## CdTe:Sb (F-43m, N_Sb = 9.0×10²⁰ cm⁻³, 6.25% of Te sites), periodically repeated neutral impurity, at the pure host's r2SCAN+rVV10 lattice constants, SOC not included
LAK on r²SCAN geometries results
remark: not checked against measurements
shift on doping of the lowest level into which the valence band edge splits: -0.415 eV
spectral weight of the lowest level into which the valence band edge splits: 17 %
shift on doping of the second-lowest level into which the valence band edge splits: 0.238 eV
spectral weight of the second-lowest level into which the valence band edge splits: 82 %

## amorphous In-Zn-O with In:Zn = 2:1, O atom (bonded to 4 In; 3.43 Å from the defect) at an O vacancy (charge 0; the missing O was bonded to 4 In; nearest metals In at 1.7 Å, In at 2.4 Å, In at 2.5 Å, In at 2.8 Å and Zn at 3.7 Å)
HSE06 on r²SCAN geometries results
remark: such values missed their lab check; a learned potential made the glass; includes a lasting rearrangement of the glass
quadrupole coupling C_Q of ¹⁷O: -2.86 MHz

## monoclinic zirconia, defect pair of a substitutional carbon impurity at the oxygen site and a substitutional silicon impurity at the zirconium site (C_O–Si_Zr), charge +1, spin 1/2, on the O site with 4 Zr at a mean 2.21 Å, about C1 symmetry, nucleus: O with 3 Zr at 2.07 to 2.14 Å, 2.74 Å from the atom with the most spin
PBEsol on HSE06 geometries results
remark: this charge is never the stable one
isotropic ¹⁷O hyperfine coupling a: -12.3 MHz
axial ¹⁷O hyperfine coupling b (A∥ = a + 2b): -3.67 MHz
quadrupole coupling eQVzz/h of ¹⁷O: -1.10 MHz
net spin on the atom (in its Voronoi cell): 0.027 electrons

## 4H-silicon carbide in No. 186, defect pair of a substitutional magnesium impurity at the silicon site and the fluorine interstitial (Mg_Si–Fᵢ), quasi-cubic Si site, spin moment 1 μB in charge state 0 and 0 μB in charge state -1
HSE06 results
remark: such values missed their lab check
relaxation energy (charge 0, from the geometry of charge -1): 0.43 eV
Huang Rhys factor (charge 0, from the geometry of charge -1): 12
effective phonon energy (charge 0, along the 0/-1 configuration coordinate): 30 meV
relaxation energy (charge -1, from the geometry of charge 0): 0.49 eV
Huang Rhys factor (charge -1, from the geometry of charge 0): 16
effective phonon energy (charge -1, along the 0/-1 configuration coordinate): 26 meV

## ruthenium in No. 194, Mn_Ru-N_i pair, 96-site supercell, pair separation 4.26 Å, 1 common host neighbor, N coordinated by 6 Ru
r2SCAN results
shortest N-Ru distance: 2.00 Å

## IGZO in No. 10, substitutional cobalt impurity at the gallium site (Co_Ga), Ga and Zn ordered in rows, charge -1, spin 3/2, about Cs symmetry, nucleus: O with 2 Zn at 1.94 Å, 1 Co at 2.00 Å and 1 Ga at 2.01 Å, 2.0 Å from the atom with the most spin
r²SCAN on HSE06 geometries results
quadrupole coupling eQVzz/h of ¹⁷O: 0.78 MHz
net spin on the atom (in its Voronoi cell): 0.069 electrons

## amorphous Ga-Zn oxide (Ga:Zn = 1:2), O atom (bonded to 1 Ga and 2 Zn; 3.58 Å from the defect) at an O vacancy (charge 0; the missing O was bonded to 4 Zn; nearest metals Zn at 1.5 Å, Zn at 1.6 Å, Zn at 1.9 Å, Zn at 2.2 Å and Zn at 3.1 Å)
r2SCAN results
remark: not checked against measurements; a learned potential made the glass; with the core hole its sign may differ
initial-state O 1s binding-energy shift (relative to its element's mean in the defect-free film): -0.15 eV
initial-state O 1s binding-energy shift (relative to the same atom without the defect): 0.00 eV

## MoF5 adsorbed on Si-terminated Mo3Si(110) precovered with 17.7 Si per nm², 1.35 nm² cell
optB88-vdW//rev-vdW-DF2 results
remark: the same calculation in rev-vdW-DF2 missed its lab check on clean surfaces; the surface itself rearranges; the search may have missed a lower arrangement of the layer
adsorption energy (negative if bound): -2.12 eV

## aqueous cleavage of the Hf-O bond of HfF₃-OSi(OH)₃ (a cluster model of a silicate of Hf) by water, pure-water hydrolysis, 3 explicit water molecules added
PBE0-D3(BJ)/SMD//B3LYP-D4 results
remark: this method missed its lab check; the change with temperature is unreliable; the metal has fewer neighbors than in many solids, so may react far more easily than its film; the metal may hold too few waters; ωB97M-V's barriers on metals are below measured ones; forms with a further bridge, which can be much lower, were left out
log10 of the Eyring rate per bond in s⁻¹ (80 °C, in pure water): 3.3
log10 of the Eyring rate per bond in s⁻¹ (160 °C, in pure water): 5.0

## amorphous HfO₂ with 6.7 F/nm², ligand transfer F* + SiCl(CH3)3 → Cl* + SiF(CH3)3, which hands Cl to a top Hf atom (originally bonded to 5 F and 1 O), surface unit cell of 1.19 nm²
rev-vdW-DF2//r²SCAN+rVV10 results
remark: r2SCAN+rVV10 missed its lab check on barriers; a more strongly bound state lies off this path; one patch of a glass that a learned potential made; the barrier may be largely the molecule's release from another site; the surface is metastable, as it has a lower form
overall barrier (largest rise from any state to a later one, desorption included): 0.98 eV

## Y adatom on a free-standing 1H-MoSe₂ monolayer with two neighbouring V_Se2 column vacancies, top and bottom Se missing in each, transition state for permeation through the layer
r²SCAN+rVV10 results
remark: the highest hop lies on one face, not in the crossing
deformation energy of the sheet: 0.81 eV

## a bilayer of GaSe-type GaInS2 (S-Ga-In-S from the bottom) on GaSe-type GaInS2 (S-In-Ga-S from the bottom) sliding from AbbA BccB to AbbA CaaC stacking, sites lettered from the bottom, anions in capitals
LDA results
remark: not checked against measurements; the LDA lacks long-range dispersion
interlayer binding energy: 9.17 meV/Å²